Within MACE-MPA-0+D3(BJ) (machine-learned potential), stannite HgCu2GeS4 [I-42m, No. 121] (sheared by +2.25% between the [001] and [110] axes) is found to have a softest optical mode frequency at q = 0 (negative if unstable) of 35.92 cm⁻¹. Within PET-MAD-S 1.6 (machine-learned potential), TiTa3Zr4Ge4 [I-42m, No. 121] is found to have an elastic stiffness coefficient c11 of 257.7 GPa, an elastic stiffness coefficient c12 of 43.22 GPa, an elastic stiffness coefficient c13 of 63.93 GPa, an elastic stiffness coefficient c33 of 274.1 GPa and an elastic stiffness coefficient c44 of 65.15 GPa.